Calculated properties

## CuZr$_2$N in R3m, rhombohedral
PBEsol results
electronic density of states near the Fermi level (within about 0.2 eV): 0.464 states/eV per atom
mean magnitude of the group velocity on the Fermi surface: 2.975 10⁵ m/s
modulus of rigidity (Hill average): 50.96 GPa
Young's modulus (Voigt–Reuss–Hill average): 137.4 GPa
stiffness matrix element C11: 267.4 GPa
stiffness matrix element C12: 110.2 GPa

## Li$_7$Sb in P$\bar{6}$m2, hexagonal, in the Mg$_7$Sb lattice
PBEsol results
electronic density of states near the Fermi level (within about 0.2 eV): 0.300 states/eV per atom

## Cu$_6$Ge$_2$S in P$\bar{6}$2m, hexagonal, in the Pd$_6$Ge$_2$S lattice
HSE06 results
electronic density of states near the Fermi level (within about 0.2 eV): 0.273 states/eV per atom

## SrAu$_2$GeSn in Imm2, orthorhombic
PBEsol results
electronic density of states near the Fermi level (within about 0.2 eV): 0.297 states/eV per atom
modulus of rigidity (Hill average): 22.16 GPa
Young's modulus (Voigt–Reuss–Hill average): 60.52 GPa
polycrystalline Poisson's ratio ν (Hill average): 0.365
aggregate compressional wave velocity V$_P$: 3.240 km s⁻¹
polycrystalline shear wave velocity: 1.493 km s⁻¹

## Ta$_3$NbRh$_4$In$_2$ in Amm2, orthorhombic
LDA (VWN) results
electronic density of states near the Fermi level (within about 0.2 eV): 0.770 states/eV per atom

## Nb$_3$HfCN$_3$ in P4mm, tetragonal
AM05 results
electronic density of states near the Fermi level (within about 0.2 eV): 0.434 states/eV per atom

## VNbWC3 in I4mm
WC results
electronic density of states near the Fermi level (within about 0.2 eV): 0.478 states/eV per atom

## rocksalt HfN in Fm$\bar{3}$m, cubic, strained +1.8% in shear between [110] and [001]
HSE06 results
electronic density of states near the Fermi level (within about 0.2 eV): 0.263 states/eV per atom
mean magnitude of the group velocity on the Fermi surface: 12.36 10⁵ m/s
total energy per atom referenced to zero strain: 1.184 meV/atom
shear stress τ: 2.069 GPa

## Ti$_2$Ru in P$\bar{3}$m1, trigonal
WC results
electronic density of states near the Fermi level (within about 0.2 eV): 1.044 states/eV per atom
spin polarisation in the vicinity of the Fermi level: -2.99 %
largest local magnetic moment (spin contribution): 0.569 μ_B

## LaCuSb in P6$_3$/mmc, hexagonal
HSE06 results
electronic density of states near the Fermi level (within about 0.2 eV): 0.722 states/eV per atom

## AgBi$_3$Se$_6$ in P$\bar{1}$, triclinic
vdW-DF3-opt1 results
electronic density of states near the Fermi level (within about 0.2 eV): 0.367 states/eV per atom

## HfPdCuIn in F$\bar{4}$3m, cubic, biaxially strained by +4.5% in the (110) plane, cell otherwise fixed
r²SCAN-L results
electronic density of states near the Fermi level (within about 0.2 eV): 0.440 states/eV per atom
mean magnitude of the group velocity on the Fermi surface: 5.006 10⁵ m/s
total energy per atom referenced to zero strain: 58.65 meV/atom
average in-plane stress (tensile positive): 11.09 GPa

## Hf$_2$Ti$_2$Ru in R$\bar{3}$m, rhombohedral, in the Ti$_2$Nb$_2$Ru lattice
r2SCAN results
electronic density of states near the Fermi level (within about 0.2 eV): 0.849 states/eV per atom

## Au$_2$Ga$_2$P$_2$SbAs in P2, monoclinic
r²SCAN+rVV10 results
electronic density of states near the Fermi level (within about 0.2 eV): 0.298 states/eV per atom

## ZrHfZn$_4$ in F$\bar{4}$3m, cubic, in the ZrTiZn$_4$ lattice
HSE06 results
electronic density of states near the Fermi level (within about 0.2 eV): 1.026 states/eV per atom

## TaMoIr2 in I-4m2, on the lattice of TaFeIr2
optB88-vdW results
electronic density of states near the Fermi level (within about 0.2 eV): 0.827 states/eV per atom
mean magnitude of the group velocity on the Fermi surface: 4.274 10⁵ m/s

## ZrCo3B in Pm-3m, on the lattice of ZrRh3B
HSE06 results
electronic density of states near the Fermi level (within about 0.2 eV): 0.549 states/eV per atom
spin polarisation in the vicinity of the Fermi level: -45.10 %
largest local magnetic moment (spin contribution): 1.949 μ_B

## CaScTaAu$_2$ in I$\bar{4}$m2, tetragonal
OFR2 results
electronic density of states near the Fermi level (within about 0.2 eV): 1.030 states/eV per atom

## Rh$_2$CuSn in Fm$\bar{3}$m, cubic, in the Rh$_2$CuGe lattice
SCAN results
electronic density of states near the Fermi level (within about 0.2 eV): 0.323 states/eV per atom
mean magnitude of the group velocity on the Fermi surface: 6.081 10⁵ m/s

## La$_2$Zn$_3$ in P$\bar{3}$m1, trigonal
r2SCAN results
electronic density of states near the Fermi level (within about 0.2 eV): 0.708 states/eV per atom
direction-averaged ω$_p$: 3.783 eV
Drude ħω_p (ab-plane component): 3.659 eV
product of resistivity and electron mean free path, averaged over directions: 15.77 10⁻¹⁶ Ω m²
basal-plane ρλ: 16.86 10⁻¹⁶ Ω m²
ρ$_{0λ}$ along c: 13.96 10⁻¹⁶ Ω m²

## ScPt2Zn in I4/mmm
LDA results
electronic density of states near the Fermi level (within about 0.2 eV): 0.281 states/eV per atom
mean magnitude of the group velocity on the Fermi surface: 7.518 10⁵ m/s

## HfSn2Te6 in P-3m1
BEEF-vdW results
electronic density of states near the Fermi level (within about 0.2 eV): 0.358 states/eV per atom

## WCo$_2$ in Fd$\bar{3}$m, cubic, in the TaCo$_2$ lattice
r²SCAN+rVV10 results
electronic density of states near the Fermi level (within about 0.2 eV): 0.911 states/eV per atom
spin polarisation in the vicinity of the Fermi level: -27.90 %
largest local magnetic moment (spin contribution): 1.965 μ_B

## NbMoSe$_3$Te in P3m1, trigonal, biaxial ε$_∥$ = -1%, (0001) plane
r²SCAN+D3(BJ) results
electronic density of states near the Fermi level (within about 0.2 eV): 0.515 states/eV per atom
total energy per atom referenced to zero strain: 2.701 meV/atom
average in-plane stress (tensile positive): -1.962 GPa